Task: estimate the r2SCAN result for RhZr4Te8 (P-3m1).
Answer: modulus of elasticity in shear 33 GPa and Young's modulus (Y) 80 GPa

Q: What does r2SCAN+rVV10 give for the (01-15) surface of CsNO3 (R3m)?
A: The γ_surf is 0.20 J/m².

Task: estimate the r2SCAN result for Na2TiMoO6 (P-31c).
Answer: cell volume per atom 12.2 Å^3/atom

Q: What does r2SCAN give for Sc4Hf2N5 (C2/m)?
A: The theoretical bandgap is 0.00 eV.

Task: estimate the r2SCAN result for Ba2Cu3O6 (P42212).
Answer: bulk modulus 70 GPa

Task: estimate the HSE06, as a correction to r2SCAN+rVV10 result for the (001) surface of BiInF8 (C2/c).
Answer: ionization energy I from DFT-HSE06 12.28 eV and HSE06 electron affinity of the most stable surface 7.18 eV

Task: estimate the r2SCAN+rVV10 result for CsNb13Bi2 (P4/nmm) (ISPIN = 1).
Answer: density 7.65 g/cm^3, energy of cohesion 5.91 eV atom⁻¹ and D(EF) 1.037 per eV per atom

Q: What does r2SCAN give for SrCu2Si2 (I4/mmm)?
A: The ΔEf is -0.38 eV atom⁻¹.

Task: estimate the r2SCAN result for Mg4Ag11Be (Pm-3m).
Answer: magnetic moment 0.00 μ_B/atom

Task: estimate the r2SCAN result for CaMgHf2O6 (Pmc2_1).
Answer: cell volume per atom 12.0 Å^3/atom

Task: estimate the r2SCAN result for GdScN2 (R-3m).
Answer: ΔEf -1.90 eV atom⁻¹

Task: estimate the r2SCAN result for Co6GeSi (I4_1/amd).
Answer: density 8.58 g/cm^3, signed distance to the hull of all other phases (positive above) 18 meV atom⁻¹, energy of cohesion 4.74 eV atom⁻¹ and D(EF) 0.60 per eV per atom

Q: What does r2SCAN give for GeIrSe (P2_1/c)?
A: The ΔEf is -0.51 eV atom⁻¹.

Task: estimate the HSE06 result for Ag2Mg3Cd2I12 (P2/m).
Answer: magnetic moment 0.00 μ_B/atom

Q: What does r2SCAN give for Hf2FeIr5B2 (P4/mbm) (elements: metals)?
A: The formation energy E_f of the most favorable swap defect between two different elements is 1.05 eV.

Task: estimate the r2SCAN result for Y2Pd (I4/mmm) (no spin).
Answer: ΔEf -0.55 eV atom⁻¹

In the lab, PbB2O4 (phase not stated) shows a density of 5.598 g/cm³ (293 K, anhydrous).
Q: What does r2SCAN give for PbB2O4 (P2_1/c)?
A: The density is 6.55 g/cm^3, the signed distance to the hull of all other phases (positive above) is 18 meV atom⁻¹ and the energy of cohesion is 6.04 eV atom⁻¹.

Q: What does r2SCAN give for the (1 1 2) surface of WPt3 (C2/m)?
A: The work function φ is 5.39 eV.

Q: What does r2SCAN give for KSr2Ti3ON5 (P4/nmm)?
A: The bulk modulus is 111 GPa.

Q: What does r2SCAN+U give for Cu2Ti3O8 (C2/m)?
A: The density is 4.65 g/cm^3 and the signed distance to the hull of all other phases (positive above) is 85 meV atom⁻¹.

Q: What does HSE06 give for LaAc3O3(O2)3 (P-1) (no spin)?
A: The theoretical bandgap is 4.97 eV.

In the lab, BaO (cubic, Fm-3m) shows a density of 5.992 g/cm³ (single crystal, 298 K).
Q: What does PBEsol give for NiAs-type BaO?
A: The density is 6.41 g/cm^3 and the signed distance to the hull of all other phases (positive above) is -460 meV atom⁻¹.

Task: estimate the r2SCAN result for Zr4NbMoC2N2 (Pmma).
Answer: bulk modulus 232 GPa

Q: What does GW (G₀W₀@r2SCAN) give for Ba4Sr4Ca4H5F19 (P-42m) (start: r²SCAN)?
A: The theoretical bandgap is 6.45 eV.